| Crystal | Symmetry | Method | Result |
|---|---|---|---|
| Ta4NiRh | I422, No. 97 | r²SCAN | unscreened free-carrier plasma energy ħω_p 3.13 eV; lowest of the three principal unscreened plasma energies 3.02 eV; lowest volume plasmon energy Ep 19.88 eV; plasmonic quality factor −ε1/ε2 at 633 nm 0.07; αs (opaque sample) 37 %; fraction of daylight transmitted by a 10-nm-thick film 16 % |
| Y2Pd6Ge | P-3m1, No. 164 | r²SCAN | enthalpy of formation -0.83 eV per atom |